Simulation summary

Within r2SCAN meta-GGA, an O atom (bonded to 1 In, 1 Ga and 2 Zn; 3.09 Å from the defect) at an O vacancy (charge 0; the missing O was bonded to 3 In; nearest metals In at 1.7 Å, In at 1.8 Å, In at 2.1 Å, Zn at 3.1 Å and In at 3.2 Å) in amorphous-phase InGaZnO₄ (remark: such values missed their lab check; a learned potential made the glass) is found to have a quadrupole coupling C_Q of ¹⁷O of -1.77 MHz and a field-gradient asymmetry η of 0.26.